First-principles data

PBEsol gives the (11-20) facet of SrCuP (strontium copper phosphide) in P-6m2 (18.2-Å-thick slab) a WF of 3.12 eV. HSE12 gives the (110) facet of Zr₃RuO (zirconium ruthenium oxide) in Cmcm (9.4-Å-thick slab) a WF of 3.26 eV. HSE06 gives a two-dimensional crystal of TaSn₃S₆Se₂ (remark: doubtful) a WF of 5.42 eV. r2SCAN gives the (11-20) surface of Ag2CuAl2 in R3m (7.1 Å film) a WF of 4.28 eV. HSE06 gives the (110) facet of Hf₃Zr₂CN₄ in I4mm (9.1-Å-thick slab) a WF of 2.02 eV. PBEsol gives the (100) facet of Rb₂NiAs₂ (rubidium nickel arsenide) in Cmcm (10.2-Å-thick slab) a WF of 2.67 eV. SOGGA predicts that the (100) facet of BaNi₃Ga₂ intermetallic in P-1 (8.2-Å-thick slab) has a WF of 2.88 eV. PBEsol predicts that the (010) facet of Ag₂In₅Sn intermetallic in Cm (6.4-Å-thick slab) has a WF of 4.14 eV. PBEsol gives the (110) surface of MgSc4Al5 in P4/mmm (6.7 Å film) a WF of 3.90 eV. HSE06 gives a (110) thin film of Hf₂RhZn intermetallic (roughly 9 Å in thickness, outermost Rh sites occupied by Cu) a WF of 4.33 eV. optPBE-vdW predicts that the (11-20) surface of Ti4SiC2Sb in P-6m2 (7.8 Å film) has a WF of 4.01 eV. HSE06 gives the (110) facet of LaYInGa intermetallic in F-43m (5.3-Å-thick slab) a WF of 3.13 eV. PBEsol predicts that the (010) surface of Ta5Mo3 in C2/m (6.4 Å film) has a WF of 4.05 eV. LDA gives a two-dimensional crystal of Ta₆Mo₆S₁₁NSe₁₂ (remark: doubtful) a WF of 6.07 eV. PBEsol predicts that the (100) facet of Ta₃Al₂ intermetallic in P4/mbm (6.9-Å-thick slab) has a WF of 4.39 eV. rVV10 gives a two-dimensional crystal of GaAl₃N₃Sb in P3m1 (thickness 1 layer) (remark: doubtful: the differences between the cells may be largely numerical noise or rounding) a WF of 4.68 eV.